Simulation summary

When Sc₃Ti₂Sb₃ (space group #193) is calculated with PBEsol, the mass density is 6.10 g/cm3 and the density of states at the Fermi level is 0.54 per eV per atom.
We ran r²SCAN+rVV10 on K₂NiP (space group #38) and found that its mass density is 2.78 g/cm3, its E_hull (compound itself excluded from the hull) is 61 meV per atom and its cohesive energy Ec is 2.91 eV/atom.
When Hf₃InC (space group #221) is calculated with r2SCAN, the mass density is 12.07 g/cm3, the E_hull (compound itself excluded from the hull) is 111 meV per atom, the cohesive energy Ec is 6.36 eV/atom and the density of states at the Fermi level is 0.41 per eV per atom.
When LaB₂N₂ (space group #65) is calculated with r2SCAN, the mass density is 5.49 g/cm3, the E_hull (compound itself excluded from the hull) is 137 meV per atom, the cohesive energy Ec is 6.40 eV/atom and the density of states at the Fermi level is 0.15 per eV per atom.
When Li₂CaTiO₄ (space group #121) is calculated with r2SCAN, the mass density is 3.09 g/cm3 and the E_hull (compound itself excluded from the hull) is 21 meV per atom.
When PbO (space group #15) is calculated with r²SCAN+rVV10, the mass density is 9.73 g/cm3, the E_hull (compound itself excluded from the hull) is 17 meV per atom and the cohesive energy Ec is 4.23 eV/atom. When PbO (phase not stated) is measured, the cohesive energy is 662 kJ/mol (heats of formation). When PbO (red, tetragonal (litharge), P4/nmm) is measured, the density is 9.35 g/cm³ (303 K, X-ray).
We ran r²SCAN+rVV10 on Sr₄IrPt₃ (space group #51) and found that its mass density is 8.65 g/cm3, its cohesive energy Ec is 4.89 eV/atom and its density of states at the Fermi level is 0.274 per eV per atom.
When TlPbSCl (space group #63) is calculated with r²SCAN+rVV10, the mass density is 7.14 g/cm3, the E_hull (compound itself excluded from the hull) is 37 meV per atom and the cohesive energy Ec is 3.37 eV/atom.
When AuCu3-type LuGa₃ is calculated with r²SCANh, the mass density is 8.84 g/cm3.
When BaSnS₂ (space group #9) is calculated with r²SCAN+rVV10, the mass density is 4.51 g/cm3, the E_hull (compound itself excluded from the hull) is 16 meV per atom and the cohesive energy Ec is 4.48 eV/atom. Measurements on BaSnS2 (orthorhombic) find a density of 4.586 g/cm³ (experimental).
When BaNb₂WSe₆ (space group #189) is calculated with r²SCAN+rVV10, the mass density is 6.38 g/cm3, the E_hull (compound itself excluded from the hull) is -3 meV per atom and the cohesive energy Ec is 5.23 eV/atom.
When PbGeTeO₆ (space group #149) is calculated with r2SCAN, the mass density is 6.77 g/cm3, the E_hull (compound itself excluded from the hull) is -36 meV per atom and the cohesive energy Ec is 4.33 eV/atom.
When CaRhIn₄ (space group #51) is calculated with r2SCAN, the mass density is 7.24 g/cm3, the E_hull (compound itself excluded from the hull) is -6 meV per atom, the cohesive energy Ec is 3.38 eV/atom and the density of states at the Fermi level is 0.21 per eV per atom.
We ran r²SCAN+rVV10 on cotunnite (PbCl2) (space group Pnma) and found that its mass density is 5.97 g/cm3, its E_hull (compound itself excluded from the hull) is -754 meV per atom and its cohesive energy Ec is 3.37 eV/atom. In experiments on it, the density is 5.98 g/cm³ (orthorhombic, 298 K) and the cohesive energy is 797.8 kJ/mol (298 K).
When ordered Rb₀.₂₅K₀.₂₅Na₀.₅Te (space group #187) is calculated with r2SCAN, the mass density is 3.54 g/cm3, the E_hull (compound itself excluded from the hull) is 55 meV per atom and the cohesive energy Ec is 2.52 eV/atom.
When NaCaAs (space group #216) is calculated with r2SCAN, the mass density is 2.77 g/cm3, the E_hull (compound itself excluded from the hull) is -40 meV per atom and the cohesive energy Ec is 3.06 eV/atom.
When K4SCl2 (space group R-3m) is calculated with r²SCAN+rVV10, the mass density is 1.71 g/cm3, the E_hull (compound itself excluded from the hull) is 82 meV per atom and the cohesive energy Ec is 3.11 eV/atom.
When Pd5GaBi (space group P4/mmm) is calculated with r2SCAN, the mass density is 11.47 g/cm3, the E_hull (compound itself excluded from the hull) is 32 meV per atom, the cohesive energy Ec is 4.04 eV/atom and the density of states at the Fermi level is 0.24 per eV per atom.
When Sr(HF)₂(HF₂)F (space group #1) is calculated with r2SCAN, the mass density is 2.96 g/cm3 and the cohesive energy Ec is 4.00 eV/atom.
When GaAl4 (space group Cmcm) is calculated with PBEsol, the mass density is 3.58 g/cm3 and the density of states at the Fermi level is 0.39 per eV per atom.
We ran r2SCAN on CaNiZnSi (space group Cmcm) and found that its mass density is 4.54 g/cm3, its E_hull (compound itself excluded from the hull) is 21 meV per atom, its cohesive energy Ec is 3.73 eV/atom and its density of states at the Fermi level is 0.56 per eV per atom.
When K2Na2BaSb2 (space group R-3m) is calculated with r2SCAN, the mass density is 3.34 g/cm3, the E_hull (compound itself excluded from the hull) is 24 meV per atom and the cohesive energy Ec is 2.34 eV/atom.
We ran r2SCAN on CsPtP (space group P-6m2) and found that its mass density is 7.25 g/cm3, its E_hull (compound itself excluded from the hull) is 165 meV per atom, its cohesive energy Ec is 3.82 eV/atom and its density of states at the Fermi level is 0.70 per eV per atom.
When CdReCO₆ (space group #2) is calculated with r2SCAN, the mass density is 4.23 g/cm3 and the cohesive energy Ec is 5.23 eV/atom.
When CsGa₃Ge₃Te₂ (space group #38) is calculated with r2SCAN, the mass density is 5.17 g/cm3, the cohesive energy Ec is 3.12 eV/atom and the density of states at the Fermi level is 0.366 per eV per atom.
When Pr₂O₂Se (space group #164) is calculated with r2SCAN, the mass density is 6.47 g/cm3 and the E_hull (compound itself excluded from the hull) is -121 meV per atom. In the lab, Pr2O2Se (P-3m1) shows a density of 6.65 g/cm³ (hexagonal).
We ran r2SCAN on LaGeBO₅ stillwellite (space group #144) and found that its mass density is 5.15 g/cm3, its E_hull (compound itself excluded from the hull) is -5 meV per atom and its cohesive energy Ec is 6.30 eV/atom.
When Ti₂Rh (space group #139) is calculated with r2SCAN, the mass density is 7.23 g/cm3, the E_hull (compound itself excluded from the hull) is -47 meV per atom, the cohesive energy Ec is 5.60 eV/atom and the density of states at the Fermi level is 0.40 per eV per atom. As measured, Ti2Rh (phase not stated) has a density of 6.76 g/cm³.
When NaLaSnI3Br3 (space group P3) is calculated with r²SCAN+rVV10, the mass density is 4.39 g/cm3, the E_hull (compound itself excluded from the hull) is 68 meV per atom and the cohesive energy Ec is 3.40 eV/atom.
We ran r²SCAN+rVV10 on LuIrSn (space group #189) and found that its mass density is 13.47 g/cm3, its E_hull (compound itself excluded from the hull) is -89 meV per atom, its cohesive energy Ec is 6.12 eV/atom and its density of states at the Fermi level is 0.58 per eV per atom.
We ran r²SCAN+rVV10 on Ge₂TeI₂ (space group #164) and found that its mass density is 5.50 g/cm3, its E_hull (compound itself excluded from the hull) is 35 meV per atom and its cohesive energy Ec is 2.88 eV/atom.
We ran r2SCAN on ThSi (space group Pnma) and found that its mass density is 8.85 g/cm3, its E_hull (compound itself excluded from the hull) is -29 meV per atom, its cohesive energy Ec is 6.02 eV/atom and its density of states at the Fermi level is 0.55 per eV per atom. In the lab, it shows a density of 9.03 g/cm³ (orthorhombic, theoretical density).